{"compound": "intermetallic LuScAuGa", "space_group": "F-43m", "method": "PET-OMat-S (machine-learned potential)", "longitudinal sound velocity v_l (polycrystalline) [km/s]": 3.541, "transverse sound velocity v_t of the polycrystalline aggregate [km/s]": 1.699, "Θ_D (elastic) [K]": 206.7}